DFT results

compound; space group; case; functional; remark; result
beta-Si3N4; P63/m, hexagonal; interstitial silver (Ag_i), M_tot = 1 μ_B at q = -2, M_tot = 0 μ_B at q = -3; HISS + one-dimensional multiphonon theory with HSE06 coupling; "one charge is never the lowest (negative U); the repulsion is overstated; such values missed their lab check badly, and real capture can be far faster"; σ_n(T = 300 K) for direct multiphonon capture of an electron at a defect of charge -2 3.9e-21 cm²
InGaZnO4; P2/m; Cr on Ga's site, with its cations ordered, net spin 1 μB at charge +2 and 2 μB at charge +1; r2SCAN + one-dimensional multiphonon theory with HSE06 coupling; "other routes probably dominate; such values missed their lab check badly, and real capture can be far faster"; σ_n(T = 300 K) for direct multiphonon capture of an electron at a defect of charge +2 5.3e-18 cm²
4H-SiC; P63mc, hexagonal; vacancy on the carbon sublattice neighboring an arsenic-for-silicon substitution (VC–AsSi), at h-C and h-Si lattice sites, total magnetization 0 μB for q = +1 and 1 μB for q = 0; r2SCAN + one-dimensional multiphonon theory with HSE06 coupling; "the carrier changes its orbital on the way; other routes probably dominate; such values missed their lab check badly, and real capture can be far faster"; direct nonradiative multiphonon hole capture cross section at T = 300 K, initial charge state 0 9.1e-21 cm²
diamond cubic Si; Fd-3m, cubic; interstitial carbon neighboring gallium at a substitutional site (C_i–Ga_Si), M_tot = 1 μ_B at q = 0, M_tot = 0 μ_B at q = -1, metastable state at q = -1; HSE06 + one-dimensional multiphonon theory; such values missed their lab check badly, and real capture can be far faster; "σ_n(T = 300 K) for direct multiphonon capture of an electron at a defect of charge 0 7.7e-15 cm²; σ_n(T = 150 K) for direct multiphonon capture of an electron at a defect of charge 0 1.2e-14 cm²; σ_n(T = 450 K) for direct multiphonon capture of an electron at a defect of charge 0 5.6e-15 cm²; direct multiphonon rate coefficient for electron capture at T = 300 K into the defect with initial charge q = 0 1.6e-07 cm³/s; local Arrhenius activation energy of the electron-capture cross-section σ_n at about 300 K, trap charge 0 before capture -0.02 eV"
wurtzite GaN; P63mc, hexagonal; rhenium-for-gallium substitution (ReGa), M_tot = 1 μ_B at q = +3, M_tot = 2 μ_B at q = +2; HISS + one-dimensional multiphonon theory with HSE06 coupling; "other routes probably dominate; the repulsion is overstated; such values missed their lab check badly, and real capture can be far faster"; direct nonradiative multiphonon hole capture cross section at T = 300 K, initial charge state +2 2.2e-22 cm²
m-HfO2; -; rhenium-for-hafnium substitution (ReHf), M_tot = 1 μ_B at q = +2, M_tot = 2 μ_B at q = +1; DD-r2SCAN + one-dimensional multiphonon theory with HSE06 coupling; "the host also self-traps holes; from an extrapolated curve; such values missed their lab check badly, and real capture can be far faster"; direct nonradiative multiphonon hole capture cross section at T = 300 K, initial charge state +1 7.3e-22 cm²
alpha-quartz SiO2; -; zinc-for-silicon substitution (ZnSi), M_tot = 1 μ_B at q = +1, M_tot = 0 μ_B at q = 0, metastable state at q = +1; r2SCAN + one-dimensional multiphonon theory with HSE06 coupling; "it has rearranged away from the named sites; the same atoms are lower as another defect; the spin is unsure; one vibration describes it poorly; from an extrapolated curve; other routes probably dominate; such values missed their lab check badly, and real capture can be far faster"; direct nonradiative multiphonon hole capture cross section at T = 300 K, initial charge state 0 2.3e-17 cm²
HfSiO4; I41/amd; vacancy of O, net spin 0 μB at charge +2 and 1 μB at charge +1; r2SCAN + one-dimensional multiphonon theory with HSE06 coupling; "one charge is never the lowest (negative U); one vibration describes it poorly; other routes probably dominate; depends on where the coupling is taken; such values missed their lab check badly, and real capture can be far faster"; "σ_n(T = 300 K) for direct multiphonon capture of an electron at a defect of charge +2 1e-17 cm²; direct nonradiative multiphonon hole capture cross section at T = 300 K, initial charge state +1 3.5e-21 cm²"
monoclinic ZrO2; P21/c, monoclinic; indium-for-zirconium substitution (InZr), M_tot = 1 μ_B at q = 0, M_tot = 0 μ_B at q = -1; HISS + one-dimensional multiphonon theory with HSE06 coupling; "the same atoms are lower as another defect; the host also self-traps holes; from an extrapolated curve; near or past the s-wave limit, so it only shows fast capture; such values missed their lab check badly, and real capture can be far faster"; direct nonradiative multiphonon hole capture cross section at T = 300 K, initial charge state -1 7.4e-13 cm²
ordered Hf0.5Zr0.5O2; Pc, monoclinic; tungsten-for-hafnium substitution (WHf), M_tot = 2 μ_B at q = 0, M_tot = 3 μ_B at q = -1; r2SCAN + one-dimensional multiphonon theory with HSE06 coupling; "from an extrapolated curve; such values missed their lab check badly, and real capture can be far faster"; σ_n(T = 300 K) for direct multiphonon capture of an electron at a defect of charge 0 1.9e-17 cm²
β-Ga2O3; -; interstitial nitrogen (N_i), M_tot = 1 μ_B at q = +2, M_tot = 2 μ_B at q = +1, metastable state at q = +2; HISS + one-dimensional multiphonon theory with HSE06 coupling; "the host also self-traps holes; other routes probably dominate; the repulsion is overstated; such values missed their lab check badly, and real capture can be far faster"; direct nonradiative multiphonon hole capture cross section at T = 300 K, initial charge state +1 1.5e-20 cm²
zinc-blende GaP; F-43m; Au on Ga's site, net spin 1 μB at charge -1 and 0 μB at charge -2; r2SCAN + one-dimensional multiphonon theory with HSE06 coupling; "from an extrapolated curve; other routes probably dominate; such values missed their lab check badly, and real capture can be far faster"; direct nonradiative multiphonon hole capture cross section at T = 300 K, initial charge state -2 2.6e-23 cm²
alpha-Al2O3; -; phosphorus-for-oxygen substitution (PO), M_tot = 0 μ_B at q = +3, M_tot = 1 μ_B at q = +2, metastable state at q = +3; HSE06 + one-dimensional multiphonon theory; "it has rearranged away from the named sites; one charge is never the lowest (negative U); the repulsion is overstated; such values missed their lab check badly, and real capture can be far faster"; "direct nonradiative multiphonon hole capture cross section at T = 300 K, initial charge state +2 9.8e-22 cm²; direct nonradiative multiphonon hole capture cross section at T = 150 K, initial charge state +2 1.9e-23 cm²; direct nonradiative multiphonon hole capture cross section at T = 450 K, initial charge state +2 7.6e-21 cm²; hole trapping coefficient at 300 K via direct multiphonon emission, trap charge state +2 prior to capture 7.8e-15 cm³/s; thermal activation energy of σ_p near 300 K, hole capture by the defect in charge state +2 0.14 eV"